We ran scalar-relativistic r²SCAN on an isolated neutral Cd–Lu atom pair (positive sign corresponds to δ+ on Lu, lowest electronic state obtained) and found that its permanent dipole moment (PDM) at R = 1.5 Å is 3.60 D, its permanent dipole moment (PDM) at R = 1.6 Å is 3.58 D, its permanent dipole moment (PDM) at R = 1.8 Å is 3.35 D, its permanent dipole moment (PDM) at R = 2 Å is 3.11 D, its permanent dipole moment (PDM) at R = 2.2 Å is 0.87 D and its permanent dipole moment (PDM) at R = 2.4 Å is 0.77 D.
When an Ir_{Hf} center in m-HfO2 (minimum-energy configuration at every charge state) is calculated with r²SCAN (remark: not checked against measurements), the acceptor ionization energy (0/1-) is 2.01 eV, the pressure coefficient of ε(0/-1) − EV is 19 meV/GPa and the pressure dependence of the (0/-1) level depth below EC, d(EC − ET)/dP is -14 meV/GPa.
When Co-doped Σ3 (111)[1-10] symmetric tilt grain boundary of fcc Rh (one segregated atom for every 0.75 nm² of boundary) is calculated with r²SCAN (remark: only its sign was checked against measurements; the host has moments that may be an artifact), the ΔW_sep per solute atom (Rice-Wang), as-cleaved solute site, negative for embrittlement is -0.04 eV and the change in ideal work of separation per area, solute remaining where cleavage leaves it is -0.01 J/m2.
When interstitial O in amorphous In-Ga oxide (In:Ga = 1:2) (at a site where it rests at charge 0 as a peroxide ion, with O bonded to Ga at 1.95 Å, In at 2.20 Å, and O bonded to Ga at 2.02 Å, In at 2.17 Å) is calculated with HSE (remark: a learned potential made the glass; not checked against measurements, and a related check on crystals missed; one site in one model), the (0/2-) charge transition level above the VBM is 1.86 eV.
When a Si atom (bonded to 2 F, and to 2 Ni of the surface) of intact adsorbed SiF2 on clean NiAl(110) (surface concentration Γ = 1.08 nm⁻²) is calculated with r²SCAN+rVV10, the bonded Si–F distance is 1.60 angstrom, the interatomic distance of the Si-Ni bond (adsorbate to substrate) is 2.24 angstrom and the vertical offset Δz from the highest non-H atom of the pre-adsorption surface is 1.7 angstrom.
When an N atom (in C4H13N2Si; bonded to 2 C and Si) of the adsorbed product of the step O-H* + SiH(NMe2)3 → O-SiH(NMe2)2* + HNMe2 on (101) surface of α-cristobalite SiO2 with a single-silanol density of 4.9 nm⁻² (surface concentration Γ = 0.61 nm⁻²) is calculated with r²SCAN on r²SCAN+rVV10 geometries (remark: the product may have lower forms), the ground-state Bader charge of N is -1.58 e, the Bader charge on core-ionised N, counting the hole's positive charge is -1.34 e and the increase in the adsorbate's Bader electron population with the core hole (an overestimate of the charge transfer) is 0.08.
When a Zn atom (bonded to 4 O and 1 H; to 4 O without the defect; 1.85 Å from the defect) at interstitial H (charge -1; as H on metal; nearest metals In at 1.8 Å, Zn at 1.9 Å, Ga at 2.7 Å, In at 2.9 Å and In at 3.3 Å) in a-In–Ga–Zn–O with cation ratio In:Ga:Zn = 3:1:1 is calculated with LAK on r²SCAN geometries (remark: such values missed their lab check; a learned potential made the glass; usually not the lowest form at this charge; the sign means little, as η is near 1), the ⁶⁷Zn C_Q is 10.8 MHz.
We ran rev-vdW-DF2 on cyclo[CCHCH2CH2CHCHCHCH]* → cyclo[CCHCH2CHCHCHCHCH]* + H* on Si-terminated IrSi(011) (b < a < c) (remark: this method missed its lab check) and found that its activation barrier relative to the adsorbed reactant is 1.15 eV.
We ran r²SCAN+rVV10//rev-vdW-DF2 on H loss from adsorbed MoO(NH2)Cl to give MoO(NH)Cl* and H* on β-Mo2N(001) with Mo/N termination (remark: this method puts whole depositions too far uphill) and found that its energy of reaction with all species adsorbed separately is 0.34 eV.
When an adlayer of Cp on Si-terminated C49-TiSi2(021) (axes a < c < b) (slab cell with a surface area of 1.9 nm²) is calculated with rev-vdW-DF2, the work function Φ at 5.3 nm⁻² is 4.12 eV and the average net Bader charge on each adsorbate at 5.3 nm^-2 is -0.96 e.
When Ni_i in amorphous SiO2 (charge q = 0, average of all cells) is calculated with r²SCAN (remark: not checked against measurements; a learned potential made the glass), the Em for migration 10 Å away from the lowest-energy site is 1.31 eV.
When the reaction Cu(hfac)2* → Cu(CF3C(O)CC(CF3)O)(hfac)* + H* on Cu(111) (hfac: hexafluoroacetylacetonate) is calculated with rev-vdW-DF2 (remark: this method missed its lab check; the barrier may be too low, as DFT didn't follow the whole path), the activation barrier relative to the adsorbed reactant is 1.22 eV and the transition-state energy referenced to the vapour-phase reactant is -0.44 eV.
We ran B2GP-PLYP-D3(BJ)//ωB97X-D3(BJ) on the gas-phase dissociative ionization e⁻ + SiF3(OH) → SiF3 + OH⁺ + 2 e⁻ (remark: not checked against measurements) and found that its thermochemical threshold Eth(0 K) is 18.81 eV.
We ran r²SCAN+rVV10 on the etch step *Al + *OH + HBr(g) → *Al-Br + H2O(g) (HBr turning OH into H2O) on hydroxylated α-Al2O3(0001) surface (15.3 bridging OH/nm²) (1.37 nm² slab cell) and found that its change in zero-point energy from the separated reactants to the separated products is 0.01 eV.
We ran DFT-LDA on a parallel bilayer of PtSe2 on HfS2 in AbC CaB stacking (sites lettered from the bottom, anions in capitals, strained to a common lattice) (remark: not checked against measurements) and found that its relative stacking energy (AbC AbC taken as zero) is 81.60 meV per unit cell, its vdW gap d_vdW (atomic plane to atomic plane) is 3.514 angstrom and its electrostatic potential difference (vacuum above minus vacuum below) is 156.1 mV.
When an R-type MoSe2 homobilayer with AbA BcB stacking (stacking order: bottom → top, anions: uppercase) is calculated with optB86b-vdW (remark: not checked against measurements; sensitive to the choice of valence shells), the vdW gap d_vdW (atomic plane to atomic plane) is 3.170 angstrom.
We ran r²SCAN+rVV10 on Ba-doped m-Hf0.75Zr0.25O2 (P21/c), 3.12 cat% Ba, with 1.56% compensating O vacancies (no applied stress, one SQS realization with cell contents Hf23Zr8BaO63) and found that its CN_eff(Ba) is 5.8, its average bond distance of Ba to its bonded neighbors is 2.543 angstrom, its CN_eff(Hf) is 6.7, its average bond distance of Hf to its bonded neighbors is 2.125 angstrom, its CN_eff(Zr) is 6.6 and its average bond distance of Zr to its bonded neighbors is 2.137 angstrom.
When CsCl-type TiRe is calculated with TASK (remark: not checked against measurements), the ρ₀λ figure of merit in the constant-mean-free-path approximation is 6.24 ×10⁻¹⁶ Ω m².
When an O vacancy with added 2 H near the interface of amorphous Al2O3 on bixbyite In2O3(001) (7.3 Å into the bixbyite In2O3 from interface 1) is calculated with r²SCAN (remark: one site in one model; the passivant doesn't stay bonded at the defect; this method missed its lab check), the r(O-H) at charge +4 is 0.970 angstrom, the harmonic O-H stretch frequency at charge +4 is 3634 cm⁻¹, the anharmonic O–H stretching frequency, charge state +4 is 3425 cm⁻¹, the O-D stretch frequency in the harmonic approximation, charge state +4 is 2645 cm⁻¹ and the O-D stretch frequency including anharmonicity, defect charge +4 is 2534 cm⁻¹.
When a Mn_{Si} center in Si (net spin moment: 2 μB for charge +1, 3 μB for charge 0) is calculated with HISS (remark: may be a broken-symmetry spin state; such values missed their lab check), the vertical emission energy for radiative electron capture at charge state +1 is 0.89 eV, the Franck-Condon photoionization energy for electron release from charge 0 is 1.14 eV, the vertical emission energy for recombination of a valence band hole with the defect in charge state 0 is 0.28 eV and the vertical hole photoionization energy of the defect in charge state +1 is 0.53 eV.
When wurtzite AlN co-doped with Ca (8.33% of cation sites) and Zr (8.33% of cation sites) (no applied stress, one SQS realization with cell contents Al40Ca4Zr4N48) is calculated with r²SCAN+rVV10, the cell volume normalised by the number of cation sites is 22.47 Å3, the unit-cell c/a ratio is 1.574 and the mean internal coordinate u is 0.3866.
When the oxidative reaction between the ClO⁻ ion and the Si–H bond of SiH(SiH3)2–H (a molecular model of silicon) in aqueous medium (3 extra explicit H2O, [etchant] = 1 M, one-step oxidation, not the lowest path found) is calculated with LC-ωPBE-D3(BJ)/SMD//B3LYP-D4 (remark: this method missed its lab check), the Δ‡G at 25 °C (greatest increase from the reactants or any preceding local minimum) is 128.3 kJ mol⁻¹.
When charge-compensated Gd-doped tetragonal HfO2 (P42/nmc) with Gd on 6.25% of cation sites and vacancies on 1.56% of O sites (Hf30Gd2O63 SQS supercell, one configuration, matched to the polar phase's (001) plane at -1% biaxial strain, own lowest-energy orientation) is calculated with r²SCAN+rVV10 (remark: this method missed its lab check; the tetragonal cell is distorted, and is tetragonal only on average; functionals disagree widely; the atoms moved further after the cell was relaxed, which leaves some stress), the average clamped static dielectric constant is 39.0, the static εzz at fixed strain, z along the film normal and the fourfold axis normal to z is 50.1, the ε_min^S (static, smallest principal value) is 20.6, the intermediate principal component of the static permittivity tensor (clamped) is 37.4 and the largest principal low-frequency dielectric constant, clamped (fixed strain) is 58.9.
When interstitial Si in beta-Si3N4 (P63/m) (charge +3, spin 1/2, about Cs symmetry, nucleus: N with 4 Si at 1.77 to 1.93 Å, 1.93 Å from the atom with the most spin, mean of 2 alike) is calculated with HSE, the ¹⁴N HFC principal value Aii (lowest in magnitude) is 1.92 MHz, the ¹⁴N A-tensor eigenvalue of intermediate magnitude is 2.02 MHz, the ¹⁴N hyperfine A-tensor eigenvalue with the largest absolute value is 6.01 MHz and the core contribution to A_iso(¹⁴N) is -1.09 MHz.
We ran HSE on interstitial Ta in zinc-blende GaP (F-43m) (remark: a lower state may be missing; this method missed its lab check on levels) and found that its FWHM at 300 K of the luminescence from electron capture by a centre of charge +2 is 0.24 eV.
We ran rev-vdW-DF2 on the surface reaction CH3CHNHCH3_ads → CH3CNHCH3_ads + H_ads on single-crystal Ru(0001) and found that its TS C···H distance (bond cleavage) is 1.60 angstrom, its magnitude of the imaginary vibrational wavenumber at the saddle point, slab kept rigid is 789 cm⁻¹, its q_ads(TS), net Bader charge is -0.22 e and its ZPE correction to Ea,fwd is -0.13 eV.
We ran B3LYP-D4/C-PCM on the second transition structure along the aqueous reaction pathway for F⁻-mediated Si–Sn scission in SiGeSn modeled as a SiF3-SnH3 cluster (3 further explicit waters, etchant at 1 mol/L, associative path; at this point: Si-O forms) and found that its distance between the central Si and the leaving Sn is 2.597 angstrom, its imaginary frequency magnitude is 68 cm⁻¹, its interatomic distance r(Si-O) for the developing bond is 2.783 angstrom and its angle between the incoming and leaving groups at the reaction center is 79 deg.
We ran HSE06-D3(BJ)//r²SCAN+rVV10 on the reaction C3H9OSi* + H* → C3H10OSi at a full inhibitor layer of (dimethylamino)trimethylsilane (bound by SiMe3(NMe2) + H* → SiC3H9* + C2H7N; 2.7 per nm²) on amorphous WO3 with 4.1 OH/nm² (model of the native oxide on W) (in-plane cell area 1.46 nm²) (remark: r2SCAN+rVV10 missed its lab check on layers' densities and losses; one patch of a glass that a learned potential made) and found that its ΔE_rxn to the separated products is 2.72 eV.
When Mg on Ga's site next to interstitial H in β-Ga2O3 (C2/m) (charge +1, spin 1/2, on the Ga site with 6 O at a mean 2.00 Å, about C1 symmetry, nucleus: O with 3 Ga at 1.84 to 1.97 Å, 3.04 Å from the atom with the most spin) is calculated with HSE, the net p-electron spin within the atom's projector augmented-wave sphere is 0.020 electrons.
We ran harmonic transition-state theory on rev-vdW-DF2 on the reaction ZrCpCl* → ZrCl* + (Cp)* on Si-terminated ZrSi2(021) (axes c < a < b) (remark: this method missed its lab check on barriers; DFT didn't follow the whole path) and found that its log10(kf/s⁻¹) at 200 °C is -4.3, its log10(kf/s⁻¹) at 300 °C is -1.1, its log10(kf/s⁻¹) at 400 °C is 1.1 and its log10 of the reverse rate coefficient in s⁻¹ per surface site at 300 °C, for unit coverages of the reacting species is 7.4.
We ran transition-state theory on rev-vdW-DF2//r²SCAN+rVV10 on the reaction O-H* + Hf(MeCp)2Me2 → O-Hf(MeCp)2Me* + CH4 (Hf(MeCp)2Me2 = dimethylbis(methylcyclopentadienyl)hafnium) on hydroxylated m-ZrO2(-111) slab carrying 4.5 bridging OH per nm² (1.33 nm² periodic slab, gas held at 10 Pa) (remark: this method missed its lab check on sticking probabilities; a lower path may exist) and found that its Arrhenius Ea of the reaction from the adsorbed state at 250 °C is 0.41 eV, its log10 of the rate constant from the adsorbed state in s⁻¹ at 250 °C is 7.6, its common logarithm of the rate coefficient for the reverse process (per second) at 250 °C is -8.7 and its log10 of the fraction of impinging molecules that react at 250 °C is -2.4.
When slip by 1/2[1-10] on the (111) plane in cubic Ge (Fd-3m) (shuffle set, p = 2×10²⁰ cm⁻³) is calculated with r²SCAN (remark: not checked against measurements), the unstable stacking fault energy γ_usf with in-plane relaxation also allowed is 1441 mJ/m² and the fractional slip displacement at the energy maximum, with lateral as well as normal relaxation is 0.5.